Simulation summary

At the r2SCAN level, CuGe4Mn3Nd2 [P-4m2] shows an E_form of -0.6 eV per atom. According to r2SCAN+rVV10, for the best-conducting or the mean polarisation, CO5Ti4 [C2/m] (remark: above a zero of ε1 at 1.62 eV that is too damped to count) has an energy of the lowest-lying plasmon mode for the most conducting or the mean polarization of 12.51 eV. At the r2SCANh level, In2S4Sr [Fddd] shows a high-frequency dielectric constant ε_∞ of 4.87, a lowest zone-centre optical mode frequency of 47 cm-1 and a frequency of the highest optical mode at the Γ point (LO–TO splitting included) of 369 cm-1. At the r2SCAN+U level, FeV2O6 [P-1] shows a modulus of elasticity in shear of 48 GPa and an elastic modulus of 123 GPa.